First-principles data

When Si-XII is calculated with LDA, the G$_{H}$ is 68.26 GPa, the Hill-averaged Young's modulus is 163.3 GPa, the c$_{11}$ is 194.1 GPa, the c$_{12}$ is 43.85 GPa, the c$_{13}$ is 44.89 GPa and the c$_{33}$ is 155.1 GPa. In experiments on Si (Fd-3m), the shear modulus is 66.2 GPa. In experiments on Si (phase not stated), the Young's modulus is 164 GPa (polycrystal, indentation modulus, as-grown fluidized-bed granules, nanoindentation).

We ran MACE-MPA-0+D3(BJ) (machine-learned potential) on Al7As4Sb3 (space group R3m) and found that its G$_{H}$ is 28.80 GPa, its Hill-averaged Young's modulus is 76.38 GPa, its c$_{11}$ is 116.0 GPa, its c$_{12}$ is 51.02 GPa, its c$_{13}$ is 48.58 GPa and its c$_{33}$ is 130.7 GPa.

When ordered In$_{0.2}$Ga$_{0.8}$P (space group #160) is calculated with PET-OMat-S (machine-learned potential), the G$_{H}$ is 43.62 GPa, the Hill-averaged Young's modulus is 108.7 GPa, the c$_{11}$ is 134.5 GPa, the c$_{12}$ is 41.46 GPa, the c$_{13}$ is 34.53 GPa and the c$_{33}$ is 151.7 GPa.

When WSiAs (space group P4/nmm) is calculated with PET-OMAD-S (machine-learned potential), the G$_{H}$ is 75.28 GPa, the Hill-averaged Young's modulus is 197.9 GPa, the c$_{11}$ is 212.4 GPa, the c$_{12}$ is 163.7 GPa, the c$_{13}$ is 133.4 GPa and the c$_{33}$ is 330.9 GPa.

We ran PET-OMAD-S (machine-learned potential) on Zr3Si5C4Ge4 (space group Pm) and found that its G$_{H}$ is 48.93 GPa and its Hill-averaged Young's modulus is 129.4 GPa.

When hexagonal CdTe (started as wurtzite) is calculated with r²SCAN, the G$_{H}$ is 13.64 GPa, the Hill-averaged Young's modulus is 36.79 GPa, the c$_{11}$ is 59.72 GPa, the c$_{12}$ is 33.33 GPa and the c$_{13}$ is 27.07 GPa. When CdTe (F-43m) is measured, the shear modulus is 14 GPa (polycrystal, 298 K) and the Young's modulus is 36.5 GPa.

We ran PET-OMat-S (machine-learned potential) on ordered In$_{0.25}$Ga$_{0.375}$Al$_{0.375}$N (space group #6) and found that its G$_{H}$ is 91.95 GPa, its Hill-averaged Young's modulus is 231.3 GPa, its VRH Poisson's ratio is 0.258, its empirical-model Hv is 13.88 GPa, its isotropic aggregate V$_{P}$ is 7.280 km/s and its speed of sound (shear waves, polycrystal) is 4.160 km/s.

When Rb2Ca2AsSb (space group P4mm) is calculated with MACE-MPA-0 (machine-learned potential), the G$_{H}$ is 10.96 GPa, the Hill-averaged Young's modulus is 28.25 GPa, the c$_{11}$ is 43.46 GPa, the c$_{12}$ is 7.98 GPa, the c$_{13}$ is 16.34 GPa and the c$_{33}$ is 32.30 GPa.

We ran PET-MAD-S 1.6 (machine-learned potential) on Mg1 N2 Sn1 (space group #156) and found that its G$_{H}$ is 63.97 GPa, its Hill-averaged Young's modulus is 164.0 GPa, its c$_{11}$ is 225.8 GPa, its c$_{12}$ is 91.24 GPa, its c$_{13}$ is 70.64 GPa and its c$_{33}$ is 214.1 GPa.

When bcc W is calculated with MACE-MPA-0 (machine-learned potential), the G$_{H}$ is 150.8 GPa, the Hill-averaged Young's modulus is 398.1 GPa, the c$_{11}$ is 586.7 GPa, the c$_{12}$ is 258.7 GPa, the c$_{44}$ is 142.7 GPa and the VRH Poisson's ratio is 0.320. Experiment gives it a shear modulus of 150 GPa, a Young's modulus of 400 GPa (wire), a C11 of 522 GPa, a C12 of 203 GPa (bcc, single crystal), a C44 of 151 GPa (bcc, single crystal, 298 K) and a Poisson's ratio of 0.28 (bcc).

We ran SevenNet-0 (machine-learned potential) on HfCo2NiSi4 (space group Pm) and found that its G$_{H}$ is 41.18 GPa, its Hill-averaged Young's modulus is 113.3 GPa, its VRH Poisson's ratio is 0.376, its isotropic aggregate V$_{P}$ is 5.316 km/s, its speed of sound (shear waves, polycrystal) is 2.373 km/s and its θ$_{D}$^el is 336.7 K.

We ran PET-OMat-S (machine-learned potential) on Mo1 N2 Ti1 (space group #164) and found that its G$_{H}$ is 182.2 GPa, its Hill-averaged Young's modulus is 454.2 GPa, its c$_{11}$ is 478.6 GPa, its c$_{12}$ is 153.8 GPa, its c$_{13}$ is 209.0 GPa and its c$_{33}$ is 624.1 GPa.

When Al1 O3 Y1 (space group #155) is calculated with MACE-MPA-0+D3(BJ) (machine-learned potential), the G$_{H}$ is 78.50 GPa, the Hill-averaged Young's modulus is 205.8 GPa, the c$_{11}$ is 317.7 GPa, the c$_{12}$ is 145.2 GPa, the c$_{13}$ is 122.2 GPa and the c$_{33}$ is 238.1 GPa.

When Br3 Cu6 N1 (space group #225) is calculated with PET-OMat-S (machine-learned potential), the G$_{H}$ is 5.72 GPa, the Hill-averaged Young's modulus is 16.59 GPa, the c$_{11}$ is 73.78 GPa, the c$_{12}$ is 45.01 GPa, the c$_{44}$ is 2.74 GPa and the VRH Poisson's ratio is 0.449.

We ran GGA-PBEsol on ordered CuGa$_{0.5}$Al$_{0.5}$O$_{2}$ (space group #164) and found that its G$_{H}$ is 71.52 GPa, its Hill-averaged Young's modulus is 188.8 GPa, its c$_{11}$ is 268.3 GPa, its c$_{12}$ is 81.84 GPa and its c$_{13}$ is 104.0 GPa.

We ran SevenNet-0 (machine-learned potential) on F10 Hf1 Sr3 (space group #47) and found that its G$_{H}$ is 30.83 GPa and its Hill-averaged Young's modulus is 81.42 GPa.